Computed values

At the r²SCAN level, cubic perovskite BaSiO3 in Pm-3m shows an energy of the next band above the CBM at the same k-point, relative to the CBM of 3.97 eV, a minimum VB1–VB2 splitting over states near the VBM of 0.00 eV, a lowest hole effective mass in any crystal direction of 1.67 m0, a hole effective mass in the heaviest direction of 1.67 m0, a magnitude of the exchange splitting of the valence band edge of 0.00 eV and a splitting between the top two valence bands at the VBM of 0.00 eV.
According to r²SCAN+rVV10, BaSr3O4 in Pm-3m has an energy of the next band above the CBM at the same k-point, relative to the CBM of 0.00 eV, a minimum VB1–VB2 splitting over states near the VBM of 0.00 eV, a lowest hole effective mass in any crystal direction of 0.92 m0, a hole effective mass in the heaviest direction of 0.92 m0, a magnitude of the exchange splitting of the valence band edge of 0.00 eV and a splitting between the top two valence bands at the VBM of 0.00 eV.
At the r²SCAN level, OsAs12O20 in I23 shows an energy of the next band above the CBM at the same k-point, relative to the CBM of 0.36 eV, a minimum VB1–VB2 splitting over states near the VBM of 0.00 eV, a lowest hole effective mass in any crystal direction of 4.80 m0, a hole effective mass in the heaviest direction of 4.80 m0, a magnitude of the exchange splitting of the valence band edge of 0.00 eV and a splitting between the top two valence bands at the VBM of 0.00 eV.
At the r²SCAN level, B-type Lu2O3 shows an energy of the next band above the CBM at the same k-point, relative to the CBM of 0.96 eV, a minimum VB1–VB2 splitting over states near the VBM of 0.00 eV, a lowest hole effective mass in any crystal direction of 1.98 m0, a hole effective mass in the heaviest direction of 4.52 m0, a magnitude of the exchange splitting of the valence band edge of 0.00 eV and a splitting between the top two valence bands at the VBM of 0.06 eV.
At the r²SCAN+rVV10 level, La3InTe6 in Pnnm shows an energy of the next band above the CBM at the same k-point, relative to the CBM of 0.07 eV, a minimum VB1–VB2 splitting over states near the VBM of 0.00 eV, a lowest hole effective mass in any crystal direction of 0.65 m0, a hole effective mass in the heaviest direction of 1.57 m0, a magnitude of the exchange splitting of the valence band edge of 0.00 eV and a splitting between the top two valence bands at the VBM of 0.03 eV.
According to r²SCAN+rVV10, In2S3 in R-3c has an energy of the next band above the CBM at the same k-point, relative to the CBM of 1.65 eV, a minimum VB1–VB2 splitting over states near the VBM of 0.08 eV, a lowest hole effective mass in any crystal direction of 0.94 m0, a hole effective mass in the heaviest direction of 1.05 m0, a magnitude of the exchange splitting of the valence band edge of 0.00 eV and a splitting between the top two valence bands at the VBM of 0.25 eV.
According to r²SCAN+rVV10, Sc3InS6 in I41/amd has an energy of the next band above the CBM at the same k-point, relative to the CBM of 0.59 eV, a minimum VB1–VB2 splitting over states near the VBM of 0.00 eV, a lowest hole effective mass in any crystal direction of 1.24 m0, a hole effective mass in the heaviest direction of 9.18 m0, a magnitude of the exchange splitting of the valence band edge of 0.00 eV and a splitting between the top two valence bands at the VBM of 0.00 eV.
At the r²SCAN level, perovskite CaSnO3 shows an energy of the next band above the CBM at the same k-point, relative to the CBM of 2.65 eV, a minimum VB1–VB2 splitting over states near the VBM of 0.00 eV, a lowest hole effective mass in any crystal direction of 2.99 m0, a hole effective mass in the heaviest direction of 5.17 m0, a magnitude of the exchange splitting of the valence band edge of 0.00 eV and a splitting between the top two valence bands at the VBM of 0.00 eV.
At the r²SCAN+rVV10 level, SrIn2O4 in Pnma shows an energy of the next band above the CBM at the same k-point, relative to the CBM of 1.95 eV, a minimum VB1–VB2 splitting over states near the VBM of 0.00 eV, a lowest hole effective mass in any crystal direction of 2.67 m0, a hole effective mass in the heaviest direction of 8.74 m0, a magnitude of the exchange splitting of the valence band edge of 0.00 eV and a splitting between the top two valence bands at the VBM of 0.04 eV.
At the r²SCAN level, Ba2In2O5 in Ima2 shows an energy of the next band above the CBM at the same k-point, relative to the CBM of 2.52 eV, a minimum VB1–VB2 splitting over states near the VBM of 0.50 eV, a lowest hole effective mass in any crystal direction of 0.43 m0, a magnitude of the exchange splitting of the valence band edge of 0.00 eV and a splitting between the top two valence bands at the VBM of 0.57 eV.
According to r²SCAN, CaGe4O9 in C2 has an energy of the next band above the CBM at the same k-point, relative to the CBM of 2.86 eV, a minimum VB1–VB2 splitting over states near the VBM of 0.02 eV, a lowest hole effective mass in any crystal direction of 3.92 m0, a hole effective mass in the heaviest direction of 24.38 m0, a magnitude of the exchange splitting of the valence band edge of 0.00 eV and a splitting between the top two valence bands at the VBM of 0.30 eV.
At the r²SCAN level, RbCaF3 in Pm-3m shows an energy of the next band above the CBM at the same k-point, relative to the CBM of 2.25 eV, a minimum VB1–VB2 splitting over states near the VBM of 0.00 eV, a lowest hole effective mass in any crystal direction of 5.24 m0, a hole effective mass in the heaviest direction of 5.24 m0, a magnitude of the exchange splitting of the valence band edge of 0.00 eV and a splitting between the top two valence bands at the VBM of 0.00 eV.